Formula  Space group  Case  Functional  Remark  Result
bixbyite-type Y2O3(111) with 3.1 HBr per nm² adsorbed on the clean surface  -  removal of one surface atom as YBr3(g), 1.94 nm^2 surface supercell  rev-vdW-DF2//r2SCAN+rVV10  not checked against measurements; a rebuilt layer, which a real surface needn't reach; an upper bound  E_rem, lowest value among the sites found, any ligands sourced from the surface 7.15 eV
As2 Ga1 In1  -  As PKA, zinc blende, CuAu-type order, NN shell 2 Ga + 2 In, N = 144 atoms, 0 K, recoil at ~3° to [111] and 70° to the nearest bond, impact parameter 2.2 Å w.r.t. the As atom 3.3 Å ahead, one trajectory, E_recoil = 9.95 eV  r2SCAN molecular dynamics  -  PE at 7.44 fs, referenced to the perfect lattice 0.51 eV; PE at 9.72 fs, referenced to the perfect lattice 0.78 eV; PE at 12.04 fs, referenced to the perfect lattice 1.05 eV; PE at 19.2 fs, referenced to the perfect lattice 1.82 eV; PE at 26.71 fs, referenced to the perfect lattice 2.51 eV; PE at 40.22 fs, referenced to the perfect lattice 4.21 eV
amorphous Ga-Zn oxide (Ga:Zn = 1:5)  -  O atom (bonded to 4 Zn; 2.72 Å from the defect) at interstitial H (charge -1; as a hydroxyl; nearest metals Zn at 2.3 Å, Zn at 2.3 Å, Zn at 2.4 Å, Zn at 2.6 Å and Zn at 2.9 Å)  LAK on r2SCAN geometries  such values missed their lab check; a learned potential made the glass; it may ionize in a larger cell; metals trap two of the electrons, and in HSE06 such forms are almost never as stable as charge +1; includes a lasting rearrangement of the glass; the sign means little, as η is near 1  ¹⁷O NMR quadrupolar coupling parameter C_Q -1.68 MHz
ruthenium monoaluminide  Pm-3m, no. 221  randomly distributed substitutional Ti on Al sites, 11.8 defects per 100 lattice sites, i.e. 24% of the Al sublattice, static lattice, directionally averaged  LDA + Kubo-Greenwood on PBEsol geometries  -  ρ_res 35.6 μΩ-cm; residual resistivity per unit defect concentration 3.0 μΩ cm per % of sites
the reaction CH3CH(CH3)CH3* → CH3CH(CH2)CH3* + H* on Al-terminated Ni2Al3(10-11)  -  -  harmonic transition-state theory on r2SCAN+rVV10//rev-vdW-DF2  the same calculation in rev-vdW-DF2 missed its lab check on barriers  base-10 logarithm of the forward reaction rate constant in s⁻¹ at 200 °C 0.3; base-10 logarithm of the forward reaction rate constant in s⁻¹ at 300 °C 2.3; base-10 logarithm of the forward reaction rate constant in s⁻¹ at 400 °C 3.8; log10 of the backward rate constant in site⁻¹ s⁻¹ at 300 °C and unit coverages -1.8; log10 of the reaction probability per incident gas molecule at 300 °C -9.6
amorphous indium-gallium oxide (2:1 In:Ga)  -  O atom (bonded to 1 In and 2 Ga; 2.58 Å from the defect) at an O vacancy holding one H (charge +1; as H on metal; the missing O was bonded to 2 In and 2 Ga; nearest metals In at 1.9 Å, Ga at 2.0 Å, In at 2.1 Å, Ga at 2.9 Å and Ga at 3.6 Å)  r²SCAN  not checked against measurements; a learned potential made the glass; includes a lasting rearrangement of the glass; without the cell's charged background, about 0.2 eV higher per unit of positive charge; with the core hole its sign may differ  initial-state ΔBE(O 1s) vs. the O mean in the defect-free film -0.07 eV; initial-state O 1s core-level binding energy shift relative to the same atom in the defect-free structure -0.23 eV
rutile TiO2 with 1 V for Ti and 1 N for O in 16 formula units  -  lowest arrangement found, stress-free, space group Cm, the ideal rutile cell's axes a ≤ b, single domain at 0 K and fixed strain  r2SCAN+rVV10 with PBEsol's Born charges and ε∞  this method missed its lab check; the cell is polar, so this may be a frozen ferroelectric's response; undoped rutile TiO2 comes out much too soft  lowest principal static dielectric constant 164; intermediate principal value of the static permittivity tensor 245; largest principal static dielectric constant 315
a single W adatom at a close-packed step of Ir(100)  -  -  transition-state theory on r2SCAN+rVV10  this method missed its lab check on barriers; the adatom is metastable, as it's lower once it enters or rearranges the surface; the prefactor is assumed, and may be tenfold off  single-path rate of adatom descent at the step via atomic exchange at 25 °C 3.7e-07 s⁻¹; single-path rate of adatom descent at the step via atomic exchange at 100 °C 0.0022 s⁻¹; single-path rate of adatom descent at the step via atomic exchange at 250 °C 45 s⁻¹; single-path rate of adatom descent at the step via atomic exchange at 400 °C 11000 s⁻¹